Relaxed structures from a DFT study of Ag on Bi's site in BiSbTe3 (P2/m)

They can include metastable forms and reference structures, such as a clean host or a free molecule. Learned potentials proposed many of the starting structures, and made any amorphous part.

A periodic cell (BiSbTe3), relaxed in r2SCAN+rVV10:
{"group": "P-1", "cell": {"a": 11.487, "b": 12.325, "c": 13.77, "alpha": 70.12, "beta": 69.12, "gamma": 89.98}, "sites": [["Bi", "2i", 0.0404, 0.5619, 0.2422], ["Bi", "2i", 0.1597, 0.238, 0.9577], ["Bi", "2i", 0.2403, 0.362, 0.4423], ["Bi", "2i", 0.3596, 0.0379, 0.1578], ["Bi", "2i", 0.4403, 0.1621, 0.6422], ["Sb", "2i", 0.0375, 0.0628, 0.745], ["Sb", "2i", 0.1624, 0.7371, 0.455], ["Sb", "2i", 0.2376, 0.8629, 0.9448], ["Sb", "2i", 0.3626, 0.5372, 0.655], ["Sb", "2i", 0.4374, 0.6632, 0.145], ["Te", "1a", 0, 0, 0], ["Te", "1g", 0, 0.5, 0.5], ["Te", "2i", 0.0629, 0.1396, 0.5054], ["Te", "2i", 0.0757, 0.6421, 0.9959], ["Te", "2i", 0.1249, 0.158, 0.2039], ["Te", "2i", 0.1373, 0.6604, 0.6945], ["Te", "2i", 0.1999, 0.3, 0.7], ["Te", "2i", 0.1999, 0.8, 0.2], ["Te", "2i", 0.2629, 0.9398, 0.7053], ["Te", "2i", 0.2755, 0.4421, 0.1961], ["Te", "2i", 0.3246, 0.9579, 0.4039], ["Te", "2i", 0.3373, 0.4602, 0.8944], ["Te", "2i", 0.4, 0.6, 0.4], ["Te", "2i", 0.4, 0.1, 0.9], ["Te", "2i", 0.463, 0.7398, 0.9054], ["Te", "2i", 0.4754, 0.242, 0.3961]]}

A periodic cell (1 Ag, 9 Bi, 10 Sb and 30 Te atoms, charge -2), relaxed in r2SCAN+rVV10:
50
Lattice="-7.5259 8.6777 0.0044 5.0161 4.3389 10.3884 2.5098 8.6777 -10.3928" pbc="T T T"
Sb 1.314 10.871 -8.406
Bi -2.521 13.087 -8.398
Te 0.114 8.681 -6.746
Te 0.068 13.025 -6.741
Te -3.833 15.162 -6.718
Te 3.668 10.95 -6.632
Te -1.22 6.503 -3.785
Te 2.431 8.682 -3.757
Te -1.24 10.837 -3.785
Te -1.225 15.138 -3.764
Te -5.115 12.995 -3.716
Te 2.433 13.031 -3.708
Sb 1.271 10.86 -2.052
Bi -2.488 17.307 -2.086
Sb 1.226 6.486 -2.042
Bi -2.52 8.675 -2.032
Sb -6.32 10.84 -2.04
Bi -2.559 12.897 -1.953
Bi 5.141 13.027 -1.975
Sb 1.244 15.147 -2.046
Te 0.03 4.329 -0.066
Te 0.007 8.662 -0.052
Te 3.741 10.84 -0.06
Te 0.023 13.023 -0.066
Te 3.764 15.181 -0.054
Te -3.818 6.567 -0.021
Te -7.474 8.66 0.003
Te -3.777 10.779 0.019
Te -3.764 15.184 -0.043
Te -0.02 17.354 -0.028
Sb -1.258 6.56 1.944
Sb -1.274 10.819 1.938
Sb 6.355 10.876 1.923
Bi 2.468 4.303 2.01
Bi 2.517 8.696 1.987
Bi 2.516 13.025 1.976
Sb -1.246 15.189 1.95
Ag -4.988 8.76 2.882
Te 5.106 8.645 3.642
Te -2.347 8.678 3.613
Te 1.2 6.517 3.698
Te 1.237 10.857 3.705
Te -2.435 12.959 3.65
Te 1.206 15.193 3.702
Te 3.805 6.514 6.623
Te -3.72 10.834 6.592
Te -0.07 8.699 6.672
Te -0.087 13.011 6.66
Bi 2.439 8.753 8.43
Sb -1.27 10.841 8.37

A periodic cell (1 Ag, 9 Bi, 10 Sb and 30 Te atoms), relaxed in r2SCAN+rVV10:
50
Lattice="-7.5259 8.6777 0.0044 5.0161 4.3389 10.3884 2.5098 8.6777 -10.3928" pbc="T T T"
Sb 1.316 10.852 -8.454
Bi -2.506 13.067 -8.328
Te 0.126 8.663 -6.734
Te 0.109 12.999 -6.692
Te -3.765 15.263 -6.727
Te -1.21 6.535 -3.788
Te -1.232 10.835 -3.769
Te 2.431 12.994 -3.754
Te -1.228 15.164 -3.791
Te 2.43 8.698 -3.717
Te -5.095 13.071 -3.728
Bi -2.476 17.315 -2.059
Sb 1.252 6.523 -2.005
Bi -2.514 8.677 -2.032
Sb -6.293 10.89 -2.012
Sb 1.261 10.851 -2.003
Bi -2.533 12.94 -1.987
Bi 5.084 13.002 -1.993
Sb 1.248 15.124 -2.045
Te -0.008 4.326 -0.064
Te 3.741 15.179 -0.051
Te 3.765 6.528 -0.016
Te -0.007 8.691 -0.009
Te -3.802 10.809 0.009
Te 3.754 10.844 -0.024
Te -0.001 13.027 -0.023
Te 0.013 17.326 -0.004
Te -3.864 6.648 0.152
Bi 2.468 4.293 2
Sb -1.275 6.576 2.049
Ag -4.961 8.643 1.992
Bi 2.487 8.665 2.044
Sb 6.359 10.862 1.976
Bi 2.517 13.029 2.009
Sb -1.231 15.214 2.016
Sb -1.263 10.838 2.076
Te 1.292 1.992 3.55
Te -2.471 8.681 3.651
Te 5.114 8.693 3.687
Te -2.477 12.993 3.722
Te 1.197 6.481 3.771
Te 1.207 10.844 3.777
Te 1.201 15.169 3.779
Te 3.783 6.554 6.606
Te -3.7 10.842 6.602
Te -0.102 8.674 6.651
Te -0.099 13.021 6.663
Bi 2.492 8.71 8.318
Sb -1.273 10.856 8.362
Te -2.493 13.017 10.344

A periodic cell (1 Ag, 9 Bi, 10 Sb and 30 Te atoms, charge -1, atomic moments summing to 0.6 μB), relaxed in r2SCAN+rVV10:
50
Lattice="-7.5259 8.6777 0.0044 5.0161 4.3389 10.3884 2.5098 8.6777 -10.3928" pbc="T T T"
Sb 1.326 10.858 -8.428
Bi -2.511 13.073 -8.345
Te 0.122 8.673 -6.73
Te 0.096 13.01 -6.697
Te -3.767 15.265 -6.744
Te -1.215 6.521 -3.774
Te -1.235 10.837 -3.773
Te -1.228 15.16 -3.78
Te 2.426 8.691 -3.725
Te -5.107 13.049 -3.719
Te 2.434 12.995 -3.733
Bi -2.482 17.314 -2.059
Sb 1.243 6.509 -2.009
Bi -2.52 8.677 -2.027
Sb -6.305 10.874 -2.004
Sb 1.266 10.85 -2.011
Bi -2.541 12.933 -1.981
Bi 5.099 13.012 -1.984
Sb 1.247 15.13 -2.035
Te 0.002 4.333 -0.052
Te 3.766 6.519 -0.021
Te -7.5 8.677 -0.018
Te -0.007 8.679 -0.013
Te -3.796 10.8 0.017
Te 3.742 10.842 -0.027
Te 0.007 13.03 -0.033
Te 3.745 15.184 -0.048
Te 0 17.334 -0.009
Te -3.847 6.612 0.078
Bi 2.469 4.296 2.017
Sb -1.27 6.575 2.031
Ag -4.944 8.649 2.039
Bi 2.497 8.675 2.029
Sb -1.262 10.825 2.026
Sb 6.364 10.867 1.976
Bi 2.519 13.031 2.002
Sb -1.236 15.202 1.995
Te 1.272 2.045 3.595
Te -2.462 8.688 3.62
Te 5.111 8.678 3.679
Te -2.454 12.98 3.7
Te 1.196 6.492 3.763
Te 1.22 10.853 3.753
Te 1.203 15.184 3.757
Te 3.784 6.544 6.626
Te -3.715 10.841 6.604
Te -0.098 8.689 6.665
Te -0.099 13.022 6.67
Bi 2.465 8.724 8.369
Sb -1.27 10.851 8.374

A periodic cell (1 Ag, 9 Bi, 10 Sb and 30 Te atoms, charge -2), relaxed in r2SCAN+rVV10:
50
Lattice="-7.5259 8.6777 0.0044 5.0161 4.3389 10.3884 2.5098 8.6777 -10.3928" pbc="T T T"
Te -4.938 17.279 -10.361
Sb 1.352 10.809 -8.374
Bi -2.489 13.034 -8.353
Te 0.144 8.624 -6.701
Te 0.104 12.96 -6.701
Te -3.773 15.158 -6.705
Te 3.704 10.867 -6.605
Te -1.192 6.452 -3.738
Te 2.452 8.628 -3.71
Te -1.214 10.785 -3.74
Te -5.082 12.952 -3.679
Te 2.453 12.965 -3.669
Te -1.203 15.077 -3.714
Sb 1.253 6.436 -1.996
Bi -2.495 8.622 -1.996
Sb -6.298 10.786 -2.004
Sb 1.297 10.808 -1.997
Sb 1.267 15.083 -1.995
Bi -2.465 17.25 -2.037
Bi -2.539 12.841 -1.908
Bi 5.163 12.963 -1.949
Te 0.056 4.266 -0.03
Te -3.79 6.5 0.012
Te 0.029 8.604 -0.007
Te 3.763 10.79 -0.013
Te 0.046 12.97 -0.011
Te -3.737 15.13 0.007
Te 3.795 15.117 -0.015
Te 0.006 17.288 0.019
Te -3.765 10.705 0.074
Sb -1.223 6.5 1.994
Bi 2.546 8.646 2.03
Sb -1.239 10.762 1.988
Sb 6.389 10.825 1.971
Bi 2.544 12.973 2.026
Sb -1.215 15.141 2.005
Bi 2.495 4.248 2.059
Ag -4.932 8.743 2.722
Te -2.332 8.61 3.642
Te 1.226 6.46 3.744
Te 5.141 8.597 3.695
Te -2.41 12.899 3.699
Te 1.237 15.145 3.749
Te 1.262 10.805 3.752
Te -3.702 10.763 6.627
Te 3.83 6.449 6.656
Te -0.046 8.626 6.71
Te -0.063 12.949 6.697
Sb -1.24 10.77 8.396
Bi 2.468 8.691 8.469

A periodic cell (1 Ag, 9 Bi, 10 Sb and 30 Te atoms, charge -2), relaxed in r2SCAN+rVV10:
50
Lattice="-7.5259 8.6777 0.0044 5.0161 4.3389 10.3884 2.5098 8.6777 -10.3928" pbc="T T T"
Sb 1.322 10.871 -8.414
Bi -2.524 13.098 -8.385
Te 0.11 8.689 -6.75
Te -3.79 15.248 -6.771
Te 3.691 10.888 -6.684
Te 0.074 13.031 -6.734
Te -1.226 6.509 -3.788
Te 2.422 8.693 -3.753
Te -1.243 10.849 -3.794
Te -1.238 15.143 -3.763
Te -5.118 13.018 -3.732
Te 2.436 13.021 -3.718
Sb -6.324 10.861 -2.053
Bi -2.493 17.317 -2.078
Sb 1.219 6.504 -2.039
Bi -2.53 8.685 -2.041
Sb 1.264 10.865 -2.046
Bi -2.565 12.912 -1.972
Bi 5.13 13.034 -1.978
Sb 1.246 15.137 -2.043
Te 0.015 4.332 -0.079
Te -0.003 8.668 -0.056
Te 3.73 10.85 -0.059
Te 0.009 13.032 -0.066
Te 3.757 15.189 -0.061
Te -3.829 6.565 -0.028
Te -7.482 8.673 -0.001
Te -3.803 10.768 0.025
Te -3.771 15.187 -0.04
Te -0.022 17.354 -0.023
Sb -1.284 10.821 1.949
Sb 6.362 10.888 1.924
Sb -1.248 15.208 1.949
Bi 2.455 4.307 2.008
Sb -1.27 6.568 1.957
Bi 2.506 8.702 1.989
Bi 2.509 13.039 1.976
Ag -4.96 8.795 2.45
Te -2.405 8.679 3.594
Te 5.102 8.658 3.642
Te -2.45 12.962 3.645
Te 1.189 6.514 3.702
Te 1.225 10.865 3.703
Te 1.201 15.203 3.705
Te 3.793 6.522 6.615
Te -3.732 10.837 6.588
Te -0.1 13.013 6.645
Te -0.089 8.699 6.659
Sb -1.273 10.843 8.345
Bi 2.434 8.753 8.411

A periodic cell (1 Ag, 19 Bi, 20 Sb and 60 Te atoms, charge -2), relaxed in r2SCAN+rVV10:
100
Lattice="10.0357 4.3389 -10.3972 -2.5098 13.0166 10.3928 12.5419 4.3389 10.384" pbc="T T T"
Te 7.612 4.355 -6.676
Te 11.188 6.556 -6.618
Te 13.864 6.519 -3.766
Te 9.972 4.338 -3.704
Te 6.328 6.475 -3.724
Te 9.958 8.704 -3.684
Bi 12.559 8.723 -2.05
Sb 8.737 6.497 -2.001
Sb 16.332 6.55 -2.009
Sb 8.775 10.843 -1.992
Bi 4.968 4.243 -1.906
Te 3.727 2.108 0.046
Te 7.542 4.351 -0.008
Te 3.758 6.514 0.01
Te 11.3 6.516 0.016
Te 7.521 8.669 0.019
Te 15.052 8.687 0.012
Te 11.287 10.844 0.017
Te 18.807 10.855 -0.003
Te 7.525 13.025 0.031
Te 15.057 13.006 0.003
Te 11.258 15.251 0.042
Te 7.612 17.365 0.059
Bi 10.026 4.346 2.034
Sb 6.273 6.489 2.012
Sb 13.805 6.522 1.991
Bi 2.493 8.675 2.048
Bi 10.022 8.687 2.044
Bi 17.567 8.684 2.032
Sb 21.388 10.842 2.031
Sb 6.286 10.852 2.013
Sb 13.809 10.876 1.995
Bi 17.55 13.024 2.037
Sb 6.353 15.199 2.035
Sb 13.779 15.232 2.007
Bi 2.479 4.285 2.076
Bi 10.009 13.08 2.061
Ag 10.03 17.37 2.808
Te 5.073 4.324 3.724
Te 5.08 8.673 3.706
Te 12.612 8.693 3.701
Te 5.082 13.023 3.703
Te 20.129 13.03 3.693
Te 12.604 13.052 3.707
Te 12.639 17.362 3.669
Te 1.189 6.519 3.767
Te 8.706 6.509 3.769
Te 16.247 6.523 3.76
Te 8.716 10.859 3.763
Te 16.241 10.859 3.763
Te 8.685 15.156 3.773
Te 16.237 15.196 3.75
Te 11.356 10.843 6.637
Te 11.356 15.197 6.629
Te 18.885 15.184 6.64
Te 7.503 4.333 6.739
Te 3.818 6.543 6.664
Te 11.369 6.493 6.663
Te -0.071 8.693 6.746
Te 7.459 8.67 6.701
Te 14.986 8.661 6.725
Te 3.815 10.845 6.665
Te 7.449 12.996 6.706
Te 14.988 13.017 6.701
Te 3.816 15.183 6.664
Te 15.005 17.361 6.709
Sb 6.254 6.506 8.394
Sb 13.793 6.49 8.447
Bi 10.044 8.665 8.371
Sb 6.248 10.845 8.404
Sb 13.789 10.837 8.398
Bi 2.501 13.015 8.409
Bi 10.045 13.026 8.357
Bi 17.579 12.984 8.358
Sb 6.254 15.191 8.387
Sb 13.794 15.202 8.396
Bi 10.056 17.39 8.354
Bi 17.581 17.36 8.366
Bi 10.162 4.344 8.487
Bi 2.467 8.768 8.479
Sb -1.257 10.866 8.463
Te 12.545 8.687 10.394
Te 8.781 10.852 10.395
Te 5.026 13.021 10.397
Te 12.542 13.026 10.392
Te 8.786 15.194 10.396
Te 16.306 15.19 10.399
Te 12.538 17.359 10.403
Te 16.291 19.525 10.393
Sb 11.294 10.849 12.408
Bi 7.517 13.027 12.437
Sb 3.738 15.148 12.429
Sb 11.306 15.203 12.379
Bi 15.052 17.359 12.429
Te 10.103 13.032 14.095
Te 10.102 17.367 14.089
Te 6.207 15.2 14.153
Te 13.729 15.197 14.155
Te 8.866 15.196 17.067
Te 12.473 17.352 17.113

A periodic cell (1 Ag, 19 Bi, 20 Sb and 60 Te atoms, charge -2), relaxed in r2SCAN+rVV10:
100
Lattice="10.0357 4.3389 -10.3972 -2.5098 13.0166 10.3928 12.5419 4.3389 10.384" pbc="T T T"
Te 7.614 4.341 -6.694
Te 11.187 6.537 -6.637
Te 13.854 6.525 -3.76
Te 9.972 4.354 -3.692
Te 6.321 6.47 -3.702
Te 9.962 8.704 -3.681
Sb 8.742 6.5 -1.989
Sb 16.323 6.546 -2.003
Bi 12.553 8.719 -2.041
Sb 8.773 10.839 -1.995
Bi 4.965 4.242 -1.901
Te 7.54 4.346 -0.004
Te 3.755 6.508 0.01
Te 11.299 6.513 0.014
Te 7.519 8.667 0.013
Te 15.049 8.682 0.005
Te 11.281 10.839 0.006
Te 18.805 10.852 -0.008
Te 7.522 13.018 0.019
Te 15.056 13.002 -0.002
Te 11.254 15.239 0.029
Te 7.605 17.357 0.048
Te 3.721 2.101 0.051
Bi 10.024 4.338 2.027
Sb 6.272 6.478 2
Sb 13.808 6.512 1.981
Bi 2.493 8.667 2.04
Bi 10.02 8.683 2.032
Bi 17.57 8.678 2.018
Sb 21.385 10.845 2.009
Sb 6.284 10.852 2
Sb 13.805 10.868 1.98
Bi 17.55 13.023 2.018
Bi 10.008 13.08 2.045
Sb 6.35 15.204 2.015
Sb 13.785 15.226 1.992
Bi 2.472 4.28 2.068
Ag 10.046 17.408 2.661
Te 12.626 17.34 3.632
Te 5.069 4.296 3.707
Te 16.251 6.507 3.744
Te 5.077 8.652 3.69
Te 12.61 8.674 3.683
Te 16.242 10.848 3.735
Te 8.715 10.851 3.746
Te 5.087 13.013 3.685
Te 12.604 13.032 3.69
Te 20.13 13.007 3.672
Te 8.703 15.191 3.717
Te 16.234 15.18 3.736
Te 1.186 6.498 3.757
Te 8.707 6.493 3.753
Te 11.355 10.852 6.649
Te 11.357 15.204 6.648
Te 18.878 15.185 6.643
Te 7.49 4.343 6.737
Te 11.366 6.511 6.66
Te 3.802 6.553 6.669
Te -0.075 8.696 6.735
Te 7.455 8.688 6.703
Te 14.979 8.675 6.729
Te 3.805 10.861 6.669
Te 7.446 13.019 6.715
Te 14.985 13.034 6.708
Te 3.811 15.189 6.671
Te 14.999 17.374 6.715
Sb 6.246 6.508 8.399
Sb 13.785 6.491 8.44
Bi 10.034 8.668 8.369
Sb 6.242 10.841 8.405
Sb 13.789 10.842 8.404
Bi 2.496 13.017 8.406
Bi 10.043 13.025 8.365
Bi 17.571 12.979 8.363
Sb 6.25 15.195 8.395
Sb 13.792 15.2 8.404
Bi 10.051 17.387 8.364
Bi 17.573 17.353 8.362
Bi 10.144 4.343 8.463
Bi 2.463 8.76 8.473
Sb -1.262 10.857 8.458
Te 12.541 8.687 10.383
Te 8.781 10.852 10.389
Te 5.023 13.02 10.39
Te 12.54 13.021 10.391
Te 8.781 15.188 10.393
Te 16.302 15.186 10.396
Te 12.536 17.354 10.4
Te 16.287 19.521 10.38
Sb 11.296 10.843 12.396
Bi 7.513 13.021 12.425
Sb 3.742 15.141 12.412
Sb 11.303 15.192 12.372
Bi 15.057 17.354 12.417
Te 10.098 13.007 14.079
Te 6.203 15.181 14.138
Te 13.73 15.174 14.136
Te 10.099 17.343 14.076
Te 8.859 15.197 17.061
Te 12.471 17.362 17.115

A periodic cell (1 Ag, 9 Bi, 10 Sb and 30 Te atoms, charge -2), relaxed in r2SCAN+rVV10:
50
Lattice="-7.5259 8.6777 0.0044 5.0161 4.3389 10.3884 2.5098 8.6777 -10.3928" pbc="T T T"
Sb 1.345 10.865 -8.394
Bi -2.494 13.08 -8.37
Te -3.76 15.238 -6.754
Te 0.14 8.666 -6.732
Te 3.716 10.877 -6.662
Te 0.1 13.014 -6.714
Te -1.193 6.496 -3.761
Te -1.207 10.825 -3.771
Te 2.456 8.668 -3.74
Te -5.081 13.003 -3.705
Te 2.464 13 -3.698
Te -1.197 15.123 -3.746
Bi -2.456 17.294 -2.063
Sb 1.261 6.483 -2.017
Bi -2.493 8.669 -2.021
Sb -6.299 10.843 -2.019
Sb 1.309 10.841 -2.027
Bi 5.157 13.011 -1.96
Sb 1.278 15.125 -2.022
Bi -2.529 12.894 -1.95
Te 0.046 4.316 -0.055
Te -3.791 6.545 -0.007
Te 0.026 8.649 -0.031
Te -7.442 8.654 0.018
Te -3.768 10.756 0.048
Te 3.769 10.827 -0.039
Te 0.045 13.006 -0.042
Te -3.734 15.17 -0.025
Te 3.786 15.169 -0.04
Te 0.013 17.329 -0.011
Bi 2.487 4.303 2.034
Sb -1.246 6.565 1.978
Bi 2.54 8.68 2.014
Sb -1.256 10.803 1.964
Sb 6.392 10.865 1.952
Bi 2.539 13.011 1.996
Sb -1.212 15.181 1.966
Ag -4.968 8.797 2.428
Te -2.4 8.667 3.604
Te 1.218 6.508 3.732
Te 5.144 8.642 3.663
Te 1.254 10.839 3.73
Te -2.413 12.948 3.673
Te 1.231 15.181 3.725
Te 3.821 6.505 6.644
Te -3.693 10.819 6.614
Te -0.066 8.678 6.68
Te -0.065 12.999 6.675
Bi 2.462 8.737 8.432
Sb -1.236 10.835 8.378

A periodic cell (1 Ag, 19 Bi, 20 Sb and 60 Te atoms, charge -2), relaxed in r2SCAN+rVV10:
100
Lattice="10.0357 4.3389 -10.3972 -2.5098 13.0166 10.3928 12.5419 4.3389 10.384" pbc="T T T"
Te 7.613 4.342 -6.693
Te 11.2 6.513 -6.659
Te 13.854 6.531 -3.759
Te 9.972 4.358 -3.692
Te 6.318 6.478 -3.702
Te 9.96 8.704 -3.684
Sb 8.741 6.502 -1.989
Sb 16.322 6.551 -2.003
Bi 12.549 8.723 -2.042
Sb 8.77 10.844 -1.998
Bi 4.965 4.25 -1.909
Te 7.535 4.35 -0.005
Te 3.752 6.509 0.008
Te 11.295 6.516 0.016
Te 7.519 8.671 0.013
Te 15.046 8.687 0.006
Te 11.279 10.843 0.005
Te 7.518 13.022 0.014
Te 15.052 13.01 -0.006
Te 7.602 17.363 0.046
Te 3.713 2.1 0.055
Bi 10.017 4.34 2.027
Sb 6.268 6.482 2
Sb 13.804 6.514 1.981
Bi 2.489 8.672 2.037
Bi 10.018 8.689 2.032
Bi 17.568 8.685 2.019
Sb 6.283 10.855 1.999
Sb 13.802 10.876 1.98
Sb 21.382 10.852 2.016
Bi 17.544 13.032 2.021
Bi 10.002 13.085 2.045
Sb 6.352 15.207 2.018
Sb 13.775 15.238 1.994
Bi 2.465 4.288 2.072
Ag 10.036 17.43 2.443
Te 12.583 17.349 3.609
Te 5.064 4.302 3.707
Te 16.247 6.512 3.742
Te 5.074 8.657 3.689
Te 12.608 8.678 3.682
Te 8.712 10.859 3.748
Te 16.238 10.853 3.737
Te 5.09 13.016 3.688
Te 12.598 13.041 3.69
Te 20.129 13.014 3.677
Te 8.722 15.233 3.689
Te 16.224 15.189 3.74
Te 1.18 6.505 3.759
Te 8.704 6.498 3.753
Te 11.351 10.859 6.648
Te 11.354 15.211 6.646
Te 18.874 15.188 6.642
Te 7.489 4.351 6.74
Te 11.361 6.517 6.66
Te 3.801 6.557 6.672
Te -0.076 8.702 6.736
Te 7.453 8.693 6.704
Te 14.976 8.682 6.727
Te 3.802 10.866 6.665
Te 7.447 13.028 6.713
Te 14.983 13.043 6.709
Te 3.809 15.193 6.668
Te 14.988 17.378 6.708
Sb 6.244 6.518 8.406
Sb 13.781 6.497 8.44
Bi 10.032 8.676 8.37
Sb 6.238 10.849 8.402
Sb 13.786 10.848 8.403
Bi 2.493 13.023 8.404
Bi 10.04 13.032 8.364
Bi 17.569 12.986 8.366
Sb 6.248 15.2 8.394
Sb 13.787 15.208 8.404
Bi 10.051 17.392 8.365
Bi 17.567 17.359 8.358
Bi 10.138 4.351 8.464
Bi 2.463 8.764 8.469
Sb -1.268 10.863 8.457
Te 8.767 6.522 10.39
Te 12.539 8.693 10.384
Te 1.212 10.905 10.423
Te 8.777 10.858 10.389
Te 5.018 13.026 10.39
Te 12.537 13.025 10.39
Te 8.776 15.192 10.393
Te 16.3 15.191 10.397
Te 12.534 17.36 10.403
Te 16.285 19.528 10.38
Sb 11.291 10.85 12.394
Bi 7.507 13.026 12.427
Sb 3.735 15.144 12.414
Sb 11.299 15.195 12.371
Bi 15.057 17.361 12.417
Te 10.094 13.011 14.08
Te 6.193 15.182 14.14
Te 13.727 15.182 14.133
Te 10.094 17.345 14.077
Te 8.851 15.205 17.062
Te 12.465 17.368 17.114

A periodic cell (BiSbTe3), relaxed in HSE06:
{"group": "P-1", "cell": {"a": 11.487, "b": 12.325, "c": 13.77, "alpha": 70.12, "beta": 69.12, "gamma": 89.98}, "sites": [["Bi", "2i", 0.0404, 0.5628, 0.243], ["Bi", "2i", 0.1596, 0.2372, 0.957], ["Bi", "2i", 0.2404, 0.3628, 0.443], ["Bi", "2i", 0.3596, 0.0371, 0.157], ["Bi", "2i", 0.4404, 0.1629, 0.643], ["Sb", "2i", 0.0377, 0.0634, 0.746], ["Sb", "2i", 0.1624, 0.7366, 0.454], ["Sb", "2i", 0.2376, 0.8633, 0.946], ["Sb", "2i", 0.3623, 0.5366, 0.654], ["Sb", "2i", 0.4376, 0.6635, 0.146], ["Te", "1a", 0, 0, 0], ["Te", "1g", 0, 0.5, 0.5], ["Te", "2i", 0.0622, 0.1409, 0.5076], ["Te", "2i", 0.0764, 0.6449, 0.997], ["Te", "2i", 0.1236, 0.155, 0.203], ["Te", "2i", 0.1378, 0.6591, 0.6924], ["Te", "2i", 0.2, 0.8, 0.2], ["Te", "2i", 0.2, 0.3, 0.7], ["Te", "2i", 0.2622, 0.9409, 0.7076], ["Te", "2i", 0.2764, 0.445, 0.197], ["Te", "2i", 0.3236, 0.955, 0.4029], ["Te", "2i", 0.3378, 0.459, 0.8924], ["Te", "2i", 0.4, 0.6, 0.4], ["Te", "2i", 0.4, 0.1, 0.9], ["Te", "2i", 0.4622, 0.741, 0.9076], ["Te", "2i", 0.4764, 0.245, 0.397]]}

The host's own cell (2 Bi, 2 Sb and 6 Te atoms), relaxed in HSE06 with the lattice held:
10
Lattice="0 -4.3389 0 -7.5259 0 0.0044 2.5098 0 -10.3928" pbc="T T T"
Sb 1.269 -2.169 -8.413
Bi -2.519 0 -8.378
Te -3.841 -2.169 -6.683
Te 0.074 0 -6.746
Te -1.175 -2.169 -3.705
Te -5.09 0 -3.642
Sb -6.285 -2.169 -1.975
Bi -2.497 0 -2.01
Te -3.763 -2.169 0.002
Te 0 0 0

A periodic cell (1 Ag, 9 Bi, 10 Sb and 30 Te atoms, charge -1, net moment 1 μB), relaxed in HSE06 with forces of up to 0.15 eV/Å left:
50
Lattice="-7.5259 8.6777 0.0044 5.0161 4.3389 10.3884 2.5098 8.6777 -10.3928" pbc="T T T"
Sb 1.323 10.875 -8.407
Bi -2.521 13.083 -8.35
Te 0.131 8.674 -6.753
Te 0.085 13.031 -6.727
Te -3.803 15.213 -6.749
Te -1.215 6.516 -3.742
Te 2.42 8.692 -3.699
Te -1.238 10.837 -3.743
Te -5.131 13.024 -3.681
Te 2.407 13.008 -3.705
Te -1.212 15.171 -3.742
Bi -2.475 17.307 -2.056
Sb 1.243 6.5 -2.016
Bi -2.518 8.677 -2.026
Sb -6.311 10.864 -2.002
Sb 1.274 10.853 -2.016
Bi -2.542 12.926 -1.974
Bi 5.106 13.019 -1.973
Sb 1.253 15.123 -2.031
Te 0.018 4.323 -0.059
Te 3.733 15.174 -0.059
Te 3.766 6.525 -0.033
Te -3.835 6.58 0.042
Te -0.006 8.678 -0.021
Te -3.771 10.826 -0.008
Te 3.732 10.842 -0.041
Te 0.016 13.038 -0.047
Te -0.004 17.339 -0.006
Bi 2.46 4.292 2.015
Sb -1.267 6.59 2.024
Bi 2.501 8.681 2.01
Sb -1.262 10.83 2.028
Sb 6.363 10.862 1.981
Bi 2.524 13.027 1.988
Sb -1.239 15.207 1.992
Ag -4.947 8.651 2.088
Te 1.228 2.102 3.598
Te -2.418 8.691 3.607
Te 1.195 6.499 3.712
Te 5.107 8.663 3.65
Te 1.222 10.852 3.718
Te -2.456 12.968 3.675
Te 1.2 15.172 3.715
Te -3.696 10.847 6.638
Te 3.793 6.54 6.663
Te -0.072 8.698 6.7
Te -0.096 13.018 6.691
Bi 2.464 8.728 8.394
Sb -1.258 10.846 8.364
Te -2.503 13.009 10.368

A periodic cell (1 Ag, 9 Bi, 10 Sb and 30 Te atoms, charge -2), relaxed in HSE06:
50
Lattice="-7.5259 8.6777 0.0044 5.0161 4.3389 10.3884 2.5098 8.6777 -10.3928" pbc="T T T"
Sb 1.307 10.882 -8.4
Bi -2.524 13.081 -8.406
Te 0.121 8.689 -6.775
Te 0.067 13.031 -6.776
Te 3.644 10.966 -6.651
Te -3.85 15.139 -6.739
Te -1.236 10.834 -3.75
Te -1.215 6.505 -3.74
Te 2.421 8.69 -3.723
Te -5.133 12.985 -3.679
Te 2.416 13.021 -3.678
Te -1.209 15.15 -3.726
Bi -2.486 17.302 -2.077
Sb 1.224 6.484 -2.034
Bi -2.517 8.677 -2.028
Sb -6.323 10.837 -2.042
Sb 1.272 10.858 -2.044
Bi 5.148 13.03 -1.959
Sb 1.245 15.133 -2.04
Bi -2.558 12.895 -1.946
Te 0.033 4.329 -0.072
Te 0.002 8.658 -0.051
Te 3.731 10.841 -0.063
Te 0.027 13.029 -0.074
Te 3.76 15.181 -0.061
Te -3.806 6.541 -0.036
Te -3.754 10.801 0
Te -3.761 15.185 -0.046
Te -0.022 17.358 -0.023
Sb -1.251 6.572 1.943
Sb -1.272 10.825 1.935
Sb 6.354 10.878 1.919
Bi 2.461 4.307 2.001
Bi 2.521 8.702 1.976
Bi 2.517 13.026 1.964
Sb -1.25 15.197 1.95
Ag -4.991 8.755 2.871
Te 5.106 8.638 3.612
Te -2.325 8.685 3.591
Te -2.432 12.954 3.616
Te 1.195 6.52 3.654
Te 1.242 10.862 3.668
Te 1.198 15.186 3.663
Te -3.703 10.84 6.638
Te 3.822 6.504 6.659
Te -0.063 8.699 6.707
Te -0.088 13.009 6.69
Bi 2.433 8.75 8.442
Sb -1.263 10.836 8.367
Te -2.483 12.99 10.38
